Computed values

Q: What does r2SCAN+rVV10 give for MnPt$_{5}$ (space group Cmmm, No. 65)?
A: The volume per atom is 14.9 Å3/atom.